Formula  Symmetry  Theory  Product of resistivity and electron mean free path along the least favourable axis [×10⁻¹⁶ Ω m²]
Zn5AgPd6  Immm, No. 71  r2SCAN  17.7